{"compound": "TaCoGe", "space_group": "F4̄3m, cubic", "method": "DFT-PBE", "net magnetic moment μ [μ_B/atom]": 0.00}
{"compound": "NiCuAl₂", "space_group": "Fm3̄m, cubic", "method": "DFT-PBE", "net magnetic moment μ [μ_B/atom]": 0.00}
{"compound": "Cs₂TlYI₆", "space_group": "Fm3̄m, cubic", "method": "HSEsol", "net magnetic moment μ [μ_B/atom]": 0.00}
{"compound": "K₂AgCuF₆", "space_group": "R3, rhombohedral", "method": "DFT (r2SCAN)", "remark": "the magnetic order is undecided", "net magnetic moment μ [μ_B/atom]": 0.20}
{"compound": "LaCrAsO", "space_group": "P4/nmm, tetragonal", "method": "DFT (r2SCAN)", "net magnetic moment μ [μ_B/atom]": 0.00}
{"compound": "Na₂YSbS₄", "space_group": "P2/m, monoclinic", "method": "DFT (r2SCAN)", "net magnetic moment μ [μ_B/atom]": 0.00}
{"compound": "MnVF₆", "space_group": "R3̄, rhombohedral", "method": "r2SCANh", "net magnetic moment μ [μ_B/atom]": 0.00}
{"compound": "Li₂MgF₄", "space_group": "P4₁22, tetragonal", "method": "r2SCAN0", "net magnetic moment μ [μ_B/atom]": 0.00}